First-principles data

[PBE] TaCu (No. 166), (10-10)-oriented surface, slab thickness = 6.5 Å: D(E) averaged from about 0.2 eV below to about 0.2 eV above EF = 0.720 states/eV per atom
[PBE] HfVO4 (No. 65), (010)-oriented surface, slab thickness = 6.7 Å (remark: doubtful): D(E) averaged from about 0.2 eV below to about 0.2 eV above EF = 0.304 states/eV per atom, electron spin polarization in an energy window around EF = 100 %